Computed values

Crystal, Space group, System, Method, Remark, Result, lab value
Cd2MgO3, "P-3m1, #164", "(0001) biaxial strain, ε = -2%", PBE, -, lowest optical phonon at the zone centre (negative if imaginary) 89.88 cm⁻¹, -
TaSi3C2Ge2, "P3m1, #156", -, r2SCAN+rVV10, doubtful: it includes the strain energy of another functional's geometry, energy of formation 0.15 eV/atom, -
TiZrO4, "P-4m2, #115", -, PBE, -, volume 10.8 Å³/atom, -
Pb2NbZrO6, P4/mmm, -3% biaxial strain in the (001) plane, PBE, -, lattice constant a 4.012 Å; lattice constant c 8.465 Å; density 8.465 g/cm³; mean distance to the nearest neighbour 2.184 Å; shortest distance from O to its first shell of neighbours 2.006 Å; longest distance from O to its first shell of neighbours 2.168 Å, -
ZnGaInO4, "R3m, #160", -, PBEsol, -, mean electron mass 0.19 m_e, ZnGaInO4 (amorphous): electron mass = 0.34 m_e
Sn3S5Se, "P3m1, #156", -, r2SCAN+rVV10, -, volume 23.5 Å³/atom, -
Ti2TaRu3Ge3, Amm2, -, r2SCAN, doubtful: it includes the strain energy of another functional's geometry, energy of formation -0.59 eV/atom, -
cubic Sc2O3, "Ia-3, #206", -, MACE-MPA-0 (machine-learned potential), -, energy of formation -3.71 eV/atom, "formation enthalpy = -1909 kJ/mol, or -3.957 eV/atom (cubic)"